Simulation summary

[DFT (PBEsol)] ordered W3Ga0.5Al0.5 (Pm-3, No. 200): DOS near EF (about ±0.2 eV) = 0.394 states/eV per atom